{"formula": "Al1 C2 Ru1 Zr4(11-20) surface", "sg": "No. 187", "case": "8.1 Å film", "xc": "DFT (LDA)", "work function [eV]": 2.95}
{"formula": "Ga2 La1 Mg1 Ni2(11-20) surface", "sg": "No. 164", "case": "6.3 Å film", "xc": "HSE12s", "work function [eV]": 3.83}
{"formula": "Au1 Cu2(1 1 0) surface", "sg": "No. 139", "case": "8.6 Å film", "xc": "HISS+SOC", "work function [eV]": 4.88}
{"formula": "Cu2 Hf1 In1(1 1 0) surface", "sg": "No. 225", "case": "4.5 Å film", "xc": "BEEF-vdW", "work function [eV]": 4.32}
{"formula": "ordered In0.2Ga0.8Sb(1 0 0) surface", "sg": "No. 82", "case": "4.9 Å film", "xc": "DFT-PBEsol", "remark": "doubtful", "work function [eV]": 4.33}
{"formula": "Hf1 Si1 Ti1(10-10) surface", "sg": "No. 189", "case": "12.0 Å film", "xc": "r²SCAN+SOC", "work function [eV]": 3.85}
{"formula": "TiRu2Si", "sg": "Fm-3m", "case": "(110) surface, 14.7 Å film", "xc": "DFT-HSE06", "work function [eV]": 4.25}
{"formula": "Ag2 Cu1 Sb1 Se4(1 0 0) surface", "sg": "No. 121", "case": "14.3 Å film", "xc": "rev-vdW-DF2", "work function [eV]": 5.05}
{"formula": "Nb1 Sn1 Zr1(0 0 1) surface", "sg": "No. 139", "case": "15.4 Å film", "xc": "DFT-PBEsol", "work function [eV]": 3.66}
{"formula": "Ge1 Ta1(0 0 1) surface", "sg": "No. 198", "case": "5.1 Å film", "xc": "r²SCAN+SOC", "work function [eV]": 4.06}
{"formula": "Al1 Pd2 Pt1(1 0 1) surface", "sg": "No. 140", "case": "6.7 Å film", "xc": "DFT-PBEsol", "work function [eV]": 5.04}
{"formula": "ordered ZrIn0.5Al0.5(1 0 0) surface", "sg": "No. 119", "case": "6.2 Å film", "xc": "DFT-r2SCAN", "work function [eV]": 3.78}
{"formula": "I6 Na2 Tc1", "sg": "No. 148", "case": "2D form, 3 layers", "xc": "DFT (LDA)", "work function [eV]": 5.98}
{"formula": "Mo1 Se4 Ti1", "sg": "No. 12", "case": "2D form, 2 layers", "xc": "optB86b-vdW", "work function [eV]": 5.81}
{"formula": "Au1 Mg4 Zn3(10-10) surface", "sg": "No. 166", "case": "4.0 Å film", "xc": "BEEF-vdW", "work function [eV]": 3.76}
{"formula": "In2 Mg1 Sr3", "case": "(110)-oriented film, about 9 Å thick", "xc": "WC", "work function [eV]": 2.34}
{"formula": "Ba3 Ge4 Zn2", "case": "(110)-oriented film, about 8 Å thick (on the ordered crystal's own axes), with Mg for the outermost Zn", "xc": "DFT-r2SCAN", "work function [eV]": 2.66}
{"formula": "Co1 Ni1 W2(0 1 0) surface", "sg": "No. 12", "case": "6.9 Å film", "xc": "DFT-r2SCAN", "remark": "doubtful", "work function [eV]": 4.09}
{"formula": "Au1 Bi1", "case": "(10-10)-oriented film, about 12 Å thick, with Sn for the outermost Bi", "xc": "DFT (LDA)", "work function [eV]": 4.37}
{"formula": "ordered Ba0.5Ca0.5As(11-20) surface", "sg": "No. 187", "case": "9.5 Å film", "xc": "DFT-PBEsol", "work function [eV]": 2.64}
{"formula": "Ge2 Ni1 Y1(0 0 1) surface", "sg": "No. 63", "case": "6.2 Å film", "xc": "HSE03", "work function [eV]": 4.20}
{"formula": "C1 Nb2 Se2", "case": "Si-for-C substitution in a sheet, 1 in 9", "xc": "DFT-HSE06", "remark": "doubtful: the cells may differ in a second way, such as a distortion that only some of them made, so their differences needn't come from the stated change", "work function [eV]": 5.16}
{"formula": "Hf1 S8 Ti1 Zr2", "case": "neutral S vacancy (site 1 of 8) in a sheet, 36-atom cell", "xc": "r²SCAN+D3(BJ)", "work function [eV]": 5.19}
{"formula": "Cu3 Nb2 O8(0 1 0) surface", "sg": "No. 2", "case": "9.6 Å film", "xc": "DFT-r2SCAN", "remark": "not the ground state", "work function [eV]": 3.44}